HSE gives a neutral vacant Ge site (Va_{Ge}) (next to 1 C) in monoclinic Ge3SiC [C2/m] (30-atom supercell, referenced to the pure elements) (remark: doubtful: it includes the strain energy of another functional's geometry) a formation energy of 1.89 eV.
HSE predicts that the (11-20) surface of Ge3Si6C [R3m] (3.7 Å film) (remark: doubtful: it includes the strain energy of another functional's geometry) has a γ_surf of 0.78 J/m².
r2SCAN+D3(BJ) predicts that a Ta substitutional on Se (Ta_{Se}) in monoclinic AgAlSe2O8 [C2/m] (1 of 8 replaced) has a total spin moment ms of the cell of 1 μ_B and a maximum spin magnetic moment on a single atom of 0.372 μ_B.
GGA-PBEsol gives an Au substitutional on Pt (Au_{Pt}) (8-fold site) in hexagonal LaPt4Ga6 [P-6m2] (1 of 12 replaced) an average DOS within approximately ±0.4 eV of the Fermi level of 0.358 states/eV per atom.
r2SCAN+rVV10 gives a Ge substitutional on Al (Ge_{Al}) in tetragonal Al2SiTe [I-42d] (1 of 16 replaced) (remark: doubtful) a total spin moment ms of the cell of 0.333 μ_B and a maximum spin magnetic moment on a single atom of 0.066 μ_B.
r²SCAN predicts that a neutral vacant N site (Va_{N}) (site 6 of 7) in monoclinic Hf2Zr4TiN7 [Cm] (42-atom supercell, referenced to the pure elements) has a formation energy of 3.59 eV.
r2SCAN+rVV10 predicts that a Hf substitutional on vanadium (Hf_{V}) (site 1 of 2) in tetragonal CaZrV2O8 [I-4m2] (1 of 6 replaced) (remark: doubtful: it includes the strain energy of another functional's geometry) has a ΔE_sub of 1.28 eV.
HSEsol+SOC gives rhombohedral CdHg2Zn2S5 [R3m] a calculated lowest direct band-gap energy E_dir of 1.136 eV and a mh* (harmonic average over directions) of 0.350 m_e.